Simulation summary

DFT-HSE06 gives the (101̄0) facet of Pd₅Zn [P6̄2m, hexagonal] (16.3 Å thick layer) a calculated bandgap of 0.00 eV. HSE12s gives the (110) facet of Ag₂CuIn₄ [C2/m, monoclinic] (4.1 Å thick layer) a calculated bandgap of 0.00 eV. HSE06+D3(BJ) gives a sheet of TaGeTe4 [Cmc21] (2 layers) a calculated bandgap of 0.00 eV. HISS predicts that Y₃MnAl₃Ge₂ [P6̄2m, hexagonal] (remark: not the ground state) has a calculated bandgap of 0.00 eV. DFT-HSE06 predicts that a nanosheet of Sn₂PtSe₆ [C2/m, monoclinic] (thickness of 2 layers) has a calculated bandgap of 1.53 eV. r2SCAN+SOC gives the (100) facet of In₂AlN₂As [Imm2, orthorhombic] (5.5 Å thick layer) a calculated bandgap of 0.80 eV. rVV10 gives Nb₂WS₄Se₂ [Cm, monoclinic] a calculated bandgap of 0.00 eV. HSEsol predicts that the (100) facet of Ag₂CuSnSe₄ [I4̄, tetragonal] (8.8 Å thick layer) has a calculated bandgap of 0.00 eV.